Computed values

Formula & Space group & Functional & V/N [A^3/atom] \\
\hline
Sr6MgZn & I4/mmm & DFT-r2SCAN & 44 \\
Sc2Te5O13 & P-1 & r2SCAN+rVV10 & 14 \\
Ba8Pd3Ag & R-3m & r2SCAN+rVV10 & 45 \\
CaPtAg & Cmcm & DFT-r2SCAN & 21 \\
C11H10Br2O3 & P21 & r2SCAN+rVV10 & 10 \\
Au2CuAl & P4/mmm & DFT-r2SCAN & 15 \\
TlLa7Cl12 & R-3 & r2SCAN+rVV10 & 31 \\
Co2Ni3 & Fdd2 & DFT-r2SCAN & 11 \\
Tl3LaY2S6 & C2/m & r2SCAN+rVV10 & 27 \\
Ra2GdTaO6 & Fm-3m & DFT-r2SCAN & 16 \\
Rb2CuBr5 & I4mm & r2SCAN+rVV10 & 33 \\
CsTlCeCl6 & P-31c & r2SCAN+rVV10 & 37 \\